Computed values

Compound & Space group & expt. & Method & B0 [GPa] \\
\hline
Pd3Ni & C2/c & - & EAM (force field) & 183 \\
Zn3CdO4 & Pm-3m & - & PBE & 152 \\
GaB5Sb2As4 & Cm & - & MACE-MPA-0 (machine-learned potential) & 109 \\
rhombohedral BiPdPt₃Sb₇ & R3 & - & MACE-MPA-0 (machine-learned potential) & 87 \\
monoclinic AlCu₂InO₄ & C2/m & - & MACE-MPA-0+D3(BJ) (machine-learned potential) & 147 \\
rhombohedral AlO₆Sc₂Y & R3 & - & MACE-MPA-0+D3(BJ) (machine-learned potential) & 176 \\
orthorhombic Fe₃Ni₅Pt₄ & Pmmm & - & MACE-MPA-0 (machine-learned potential) & 212 \\
monoclinic scandium aluminate & C2/m & ScAlO3 (orthorhombic perovskite, Pnma): bulk modulus 232 GPa (298 K) & MACE-MPA-0+D3(BJ) (machine-learned potential) & 164 \\
trigonal GeS₄Sn & P3m1 & - & PET-OMat-S+D3(BJ) (machine-learned potential) & 37 \\
monoclinic Al₄Ga₂P₃Sb₃ & Pm & - & PBEsol & 66 \\
monoclinic B₄Fe₃Ni & Pm & - & PET-OMat-S (machine-learned potential) & 258 \\
rhombohedral C₂Hf₅N₃ & R3̄m & - & PBE & 256 \\
monoclinic Ge₂SSnTe₂ & Cm & - & PET-MAD-S 1.6 (machine-learned potential) & 26 \\
cubic C₄NbTi₃ & Pm3̄m & - & PBEsol & 283 \\
monoclinic MoS₃Se₃W₂ & Cm & - & MACE-MPA-0+D3(BJ) (machine-learned potential) & 66 \\
rhombohedral AlInSe₃ & R32 & - & LDA & 75 \\
YLuV2O8 & I-4m2 & - & PBE & 132 \\
RuNiAl3 & I4mm & - & PET-OMat-S (machine-learned potential) & 158 \\
rhombohedral C₂SiTa & R3m & - & PET-MAD-S 1.6 (machine-learned potential) & 207 \\
PdPt2Ni12 & C2/m & - & EAM (force field) & 178 \\
triclinic Cl₂F₆I₃Sb & P1̄ & - & LDA & 24 \\
orthorhombic Al₃AsP₂ & Cmc2₁ & - & GFN1-xTB (tight binding) & 69 \\
monoclinic sodium antimonite & C2/c & - & MACE-MPA-0 (machine-learned potential) & 37 \\
InGaSe2 & Pmn21 & - & PET-OMAD-S (machine-learned potential) & 30 \\
cubic C₄HfTa₃ & P4̄3m & - & PET-MAD-S 1.6 (machine-learned potential) & 205 \\
Ti3WCN & Imm2 & - & PET-OMat-S (machine-learned potential) & 186 \\
cubic GeSn & F4̄3m & - & LDA & 55 \\
trigonal Au₄Cu₅Zn₃ & P321 & - & PET-OMAD-S (machine-learned potential) & 150 \\
orthorhombic Si₄TaTi₃ & Pmmm & - & PET-OMat-S (machine-learned potential) & 141 \\
trigonal SeTeZn₂ & P3m1 & - & PBEsol & 56 \\
monoclinic HfO₄W & Pc & - & SevenNet-0 (machine-learned potential) & 153 \\
tetragonal ThY & P4/mmm & - & r2SCAN & 46 \\